At the rev-vdW-DF2 level, SnZrV$_{2}$Se$_{8}$ (P2/m, No. 10) (under 1 GPa) shows an average DOS within approximately ±0.4 eV of the Fermi level of 0.551 states/eV per atom, a spin polarization near the Fermi level of 56.32 % and a largest on-site spin moment of 1.232 μ_B. According to LDA, Y3MoO6 (R-3) (+3% biaxial strain in the (10-10) plane) (remark: doubtful: a missing or small moment may come from starting with too little spin, or none) has an average DOS within approximately ±0.4 eV of the Fermi level of 0.583 states/eV per atom. At the LDA level, ZrNbC (P$\bar{3}$m1, No. 164) shows an average DOS within approximately ±0.4 eV of the Fermi level of 0.760 states/eV per atom. At the PBEsol level, TaVAl$_{6}$ (Cmmm, No. 65) shows an average DOS within approximately ±0.4 eV of the Fermi level of 0.252 states/eV per atom. At the AM05 level, Sr$_{2}$Cu$_{2}$O$_{5}$ (Pbam, No. 55) (uniaxial strain ε = -2% along [001]) shows an average DOS within approximately ±0.4 eV of the Fermi level of 0.545 states/eV per atom. According to r2SCAN, W$_{2}$Ni$_{2}$AgAu (Imma, No. 74) (using the W$_{2}$Pt$_{2}$AgAu cell parameters) has an average DOS within approximately ±0.4 eV of the Fermi level of 0.505 states/eV per atom. At the AM05 level, Nb$_{2}$NiAl$_{3}$ (P6$_{3}$/mmc, No. 194) (ε$_{biax}$ = +2.4% in the (10$\bar{1}$0) plane, all other strains zero) shows an average DOS within approximately ±0.4 eV of the Fermi level of 0.549 states/eV per atom. At the r2SCAN level, Sr$_{3}$NbFe$_{2}$O$_{9}$ (P$\bar{3}$m1, No. 164) shows an average DOS within approximately ±0.4 eV of the Fermi level of 0.182 states/eV per atom, a spin polarization near the Fermi level of 2.44 % and a largest on-site spin moment of 3.745 μ_B. At the PBEsol level, Y$_{8}$CoAg$_{2}$ (C2/m, No. 12) (uniaxial strain ε = +0.75% along [001]) shows an average DOS within approximately ±0.4 eV of the Fermi level of 0.981 states/eV per atom, an energy relative to the unstrained structure of 0.259 meV per atom and a stress along the uniaxial loading direction (positive for tension) of 0.439 GPa. According to optPBE-vdW, Nb3Si5C8 (P3m1) has an average DOS within approximately ±0.4 eV of the Fermi level of 0.366 states/eV per atom. According to r²SCAN+SOC, Ta$_{2}$TiMo$_{9}$ (Immm, No. 71) (using the Hf$_{2}$TiMo$_{9}$ cell parameters) has an average DOS within approximately ±0.4 eV of the Fermi level of 0.543 states/eV per atom. At the MVS level, TaVIr10 (Imm2) shows an average DOS within approximately ±0.4 eV of the Fermi level of 0.840 states/eV per atom.